Computed values

KGe2SbTe4 (R-3m, No. 166); r2SCAN+rVV10; average volume per atom 30.6 Å^3/atom
K2AlBiH2 (Imm2, No. 44); r2SCAN; formation energy from the elements -0.40 eV atom⁻¹
cesium strontium trifluoride (CsSrF3) (Pm-3m, No. 221); r2SCAN; calculated VBM–CBM gap 7.18 eV
Na2Ba4O3 (C222, No. 21); HSE06; calculated VBM–CBM gap 0.00 eV